- C14H26N4 (P-1): r²SCAN+rVV10 average QTAIM charge of C 0.20 e, average QTAIM charge of H 0.01 e, average QTAIM charge of N -0.78 e
- RhRuF6 (P312): DFT-r2SCAN average QTAIM charge of Rh 1.66 e, average QTAIM charge of Ru 1.90 e, average QTAIM charge of F -0.59 e